Pd$_{3}$Ni$_{5}$Ge$_{4}$ in Pm, neutral nickel monovacancy (V$_{\mathrm{Ni}}$) (next to 5 Ge, 4 Ni and 4 Pd), 24-atom host supercell, chemical potentials taken from the elemental phases
functional: HSE
remark: doubtful: it includes the strain energy of another functional's geometry
E$_{f}$: 0.73 eV

SrCaMo$_{2}$O$_{8}$ in I$\bar{4}$m2, neutral molybdenum monovacancy (V$_{\mathrm{Mo}}$) (site 2 of 2), 36-atom host supercell, chemical potentials taken from the elemental phases
functional: r²SCAN
E$_{f}$: 16.59 eV

Ba2NiCu in R3m, neutral Cu-on-Ni antisite, 28-atom cell, from the pure elements
functional: HSE
remark: doubtful: it includes the strain energy of another functional's geometry
E$_{f}$: -0.13 eV

Ir$_{2}$AuZn$_{4}$ in Cmmm, neutral gold monovacancy (V$_{\mathrm{Au}}$), 28-atom host supercell, chemical potentials taken from the elemental phases
functional: MACE-MPA-0 (machine-learned potential)
E$_{f}$: 0.43 eV